First-principles data

planar-constrained hexagonal h-ZnO with 8.33% of the cations replaced by Cd (clamped to the wurtzite phase's (0001) plane at -2% biaxial strain, one quasi-random Zn44Cd4O48 cell) was studied in GGA-PBEsol (remark: not checked against measurements), where its unit-cell dimension a equals 3.194 angstrom and its unit-cell edge c equals 5.481 angstrom.
Within LDA, layered hexagonal GaN co-doped with 12.5 cat% Zn and 12.5 cat% Ge, held flat (stress-free, one quasi-random Ga36Zn6Ge6N48 cell) (remark: not checked against measurements) is found to have a unit-cell dimension a of 3.281 angstrom and a unit-cell edge c of 4.670 angstrom.
Ga-doped wurtzite Zn0.67Mg0.33O with Ga on 8.33% of cation sites and charge-compensating vacancies on 4.17% of cation sites (stress-free, one quasi-random Zn26Mg16Ga4O48 cell) was studied in HSE (remark: not checked against measurements), where its unit-cell dimension a equals 3.257 angstrom and its unit-cell edge c equals 5.132 angstrom.
polar o-HfO2 co-doped on the cation sublattice with La (3.12%) and V (3.12%) (stress-free, one quasi-random Hf30LaVO64 cell) was studied in r²SCAN (remark: not checked against measurements), where its unit-cell dimension a equals 5.289 angstrom, its unit-cell edge b equals 5.044 angstrom and its unit-cell edge c equals 5.078 angstrom.
Within r²SCAN, layered hexagonal Al0.67Sc0.33N co-doped with 2.08 cat% Ca and 2.08 cat% Si, held flat (stress-free, one quasi-random Al30Sc16SiCaN48 cell) (remark: not checked against measurements) is found to have a unit-cell dimension a of 3.449 angstrom and a unit-cell edge c of 4.287 angstrom.
layered hexagonal GaN co-doped with 16.7 cat% Mg and 16.7 cat% Ti, held flat (clamped to the wurtzite phase's (0001) plane at 0% biaxial strain, one quasi-random Ga32Mg8Ti8N48 cell) was studied in r²SCAN (remark: not checked against measurements), where its unit-cell dimension a equals 3.235 angstrom and its unit-cell edge c equals 4.833 angstrom.
zinc blende ZnO with Li on 16.7% of the cation sites and Ga on 16.7% of the cation sites (stress-free, one quasi-random Zn32Li8Ga8O48 cell) was studied in r²SCAN (remark: not checked against measurements), where its unit-cell dimension a equals 4.513 angstrom.
zinc-blende-type Al0.67Sc0.33N alloyed with Zn and Hf at cation fractions of 4.17% and 4.17%, respectively (stress-free, one quasi-random Al28Sc16Hf2Zn2N48 cell) was studied in r²SCAN (remark: not checked against measurements), where its unit-cell dimension a equals 4.570 angstrom.
Within GGA-PBEsol, layered hexagonal GaN co-doped with 8.33 cat% Be and 8.33 cat% Hf, held flat (stress-free, one quasi-random Ga40Be4Hf4N48 cell) (remark: not checked against measurements) is found to have a unit-cell dimension a of 3.302 angstrom and a unit-cell edge c of 4.752 angstrom.
Within HSE, Hf0.5Zr0.5O2:(La,H) in the polar Pca2₁ phase, 3.12% cation-site La and 1.56% anion-site H (stress-free, one quasi-random Zr16Hf15LaO63H cell) (remark: not checked against measurements) is found to have a unit-cell dimension a of 5.269 angstrom, a unit-cell edge b of 5.063 angstrom and a unit-cell edge c of 5.091 angstrom.
Ba-deficient BaZrO3 perovskite (1 Ba vacancy and 2 H on interstitial sites per 8 f.u.) (lowest arrangement found, stress-free, space group Pmm2, pseudocubic axes a ≤ b ≤ c) was studied in GGA-PBEsol (remark: not checked against measurements), where its length of lattice vector a equals 4.151 angstrom, its cell parameter along the b axis equals 4.172 angstrom, its cell parameter along the c axis equals 4.205 angstrom, its formula-unit volume equals 72.83 Å³ and its mean angle subtended at a shared anion by adjacent octahedral cations equals 167.3 degrees.
zinc-blende-type AlN alloyed with Be and Ge at cation fractions of 8.33% and 8.33%, respectively (stress-free, one quasi-random Al40Be4Ge4N48 cell) was studied in r²SCAN (remark: not checked against measurements), where its unit-cell dimension a equals 4.347 angstrom.
layered hexagonal AlN co-doped with 16.7 cat% Mg and 16.7 cat% Hf, held flat (clamped to the wurtzite phase's (0001) plane at +2% biaxial strain, one quasi-random Al32Mg8Hf8N48 cell) was studied in r2SCAN+rVV10 (remark: not checked against measurements), where its unit-cell dimension a equals 3.301 angstrom and its unit-cell edge c equals 4.415 angstrom.
zinc blende ZnS with Mg on 33.3% of the cation sites (stress-free, one quasi-random Zn32Mg16S48 cell) was studied in r2SCAN+rVV10 (remark: not checked against measurements), where its unit-cell dimension a equals 5.462 angstrom.
Within r²SCAN, layered hexagonal AlN co-doped with 16.7 cat% Zn and 16.7 cat% Ti, held flat (clamped to the wurtzite phase's (0001) plane at -2% biaxial strain, one quasi-random Al32Zn8Ti8N48 cell) (remark: not checked against measurements) is found to have a unit-cell dimension a of 3.105 angstrom and a unit-cell edge c of 4.671 angstrom.
Within GGA-PBEsol, perovskite-phase BaZrO3 with C occupying 1 of the Zr sites in 8 formula units (stress-free, space group Cm, pseudocubic axes a ≤ b ≤ c) (remark: not checked against measurements) is found to have a length of lattice vector a of 4.173 angstrom, a cell parameter along the b axis of 4.181 angstrom, a cell parameter along the c axis of 4.181 angstrom, a formula-unit volume of 72.91 Å³, a mean angle subtended at a shared anion by adjacent octahedral cations of 167.3 degrees and a maximum deviation of the cell angles from 90° of 0.7 degrees.